Computed values

Sc diffusion via vacancies in Ni$_2$Al$_3$ (P-3m1) (substitutional on the Al site, paired with V_Al) was studied in optB86b-vdW on r2SCAN geometries (remark: the same calculation in r2SCAN missed its lab check; an upper bound), where its E$_a$ for diffusion at constant c$_v$ equals 0.52 eV.

Within RPBE on r2SCAN geometries, Be migration by the vacancy mechanism in Ti5Si3 (P63/mcm) (on Ti's site, paired with a vacancy of Ti) (remark: the same calculation in r2SCAN missed its lab check; an upper bound) is found to have an E$_a$ for diffusion at constant c$_v$ of 2.27 eV.

Hf migration by the vacancy mechanism in RuTi (Pm-3m) (starting from Hf on Ru's site and a vacancy of Ru, whose lowest pair has Hf moved to Ti's site) was studied in r2SCAN meta-GGA (remark: this method missed its lab check; a structure wasn't relaxed in its final electronic state; may not be converged with the cell's size; an upper bound), where its E$_a$ for diffusion at constant c$_v$ equals 3.51 eV.

Within r2SCAN meta-GGA, Ge diffusion via vacancies in Mo$_3$Si (Pm-3n) (substitutional on the Mo site, paired with V_Mo) (remark: this method missed its lab check; an upper bound) is found to have an E$_a$ for diffusion at constant c$_v$ of 1.62 eV.

Os diffusion via vacancies in IrAl (Pm-3m) (starting from Os_Al + V_Al, lowest-energy pair with Os moved to the Ir site) was studied in optB86b-vdW on r2SCAN geometries (remark: the same calculation in r2SCAN missed its lab check; an upper bound), where its E$_a$ for diffusion at constant c$_v$ equals 1.58 eV.

Rh diffusion via vacancies in WC (P-6m2) (substitutional on the C site, paired with V_C) was studied in r2SCAN meta-GGA (remark: this method missed its lab check; an upper bound), where its E$_a$ for diffusion at constant c$_v$ equals 2.77 eV.

Within r2SCAN meta-GGA, Zn diffusion via vacancies in VN (P-6m2) (substitutional on the N site, paired with V_N) (remark: this method missed its lab check; an upper bound; a structure wasn't relaxed in its final electronic state) is found to have an E$_a$ for diffusion at constant c$_v$ of 2.72 eV.

Mn migration by the vacancy mechanism in Ti3SiC2 (P63/mmc) (on Si's site, paired with a vacancy of Si) was studied in PBEsol on r2SCAN geometries (remark: the same calculation in r2SCAN missed its lab check), where its E$_a$ for diffusion at constant c$_v$ equals 0.87 eV.

Sb diffusion via vacancies in W$_2$C (P-31m) (substitutional on the W site, paired with V_W) was studied in PBEsol on r2SCAN geometries (remark: the same calculation in r2SCAN missed its lab check), where its E$_a$ for diffusion at constant c$_v$ equals 2.02 eV.

Ge diffusion via vacancies in AuAl$_2$ (Fm-3m) (substitutional on the Al site, paired with V_Al) was studied in RPBE on r2SCAN geometries (remark: the same calculation in r2SCAN missed its lab check), where its E$_a$ for diffusion at constant c$_v$ equals 0.61 eV.

Ag migration by the vacancy mechanism in ScAl (Pm-3m) (on Sc's site, paired with a vacancy of Sc) was studied in r2SCAN meta-GGA (remark: this method missed its lab check; the whole cell distorts, so it may depend on the cell's size; an upper bound), where its E$_a$ for diffusion at constant c$_v$ equals 1.53 eV.

In diffusion via vacancies in TaC (Fm-3m) (substitutional on the C site, paired with V_C) was studied in RPBE on r2SCAN geometries (remark: the same calculation in r2SCAN missed its lab check), where its E$_a$ for diffusion at constant c$_v$ equals 2.69 eV.

Hf diffusion via vacancies in NbC (Fm-3m) (substitutional on the Nb site, paired with V_Nb) was studied in RPBE on r2SCAN geometries (remark: the same calculation in r2SCAN missed its lab check; the ideal crystal is unstable in this method), where its E$_a$ for diffusion at constant c$_v$ equals 5.04 eV.

Au diffusion via vacancies in Ta$_2$C (P-3m1) (substitutional on the Ta site, paired with V_Ta) was studied in optB86b-vdW on r2SCAN geometries (remark: the same calculation in r2SCAN missed its lab check), where its E$_a$ for diffusion at constant c$_v$ equals 1.92 eV.

Within RPBE on r2SCAN geometries, W diffusion via vacancies in Ru$_2$Al$_3$ (I4/mmm) (substitutional on the Ru site, paired with V_Ru) (remark: the same calculation in r2SCAN missed its lab check; an upper bound) is found to have an E$_a$ for diffusion at constant c$_v$ of 2.81 eV.

Within RPBE on r2SCAN geometries, Fe migration by the vacancy mechanism in Ti2AlC (P63/mmc) (on Al's site, paired with a vacancy of Al) (remark: the same calculation in r2SCAN missed its lab check) is found to have an E$_a$ for diffusion at constant c$_v$ of 0.68 eV.